Calculated properties

## LaCu₂O₄ (I4₁/a), V_La[0] defect, supercell size: 28 atoms, reference: pure elements
MACE-MPA-0 (machine-learned potential) results
formation energy E_f: 10.33 eV

## IrAlO₄ (I4₁md), V_Ir[0] defect, supercell size: 48 atoms, reference: pure elements
r2SCAN meta-GGA results
formation energy E_f: 8.64 eV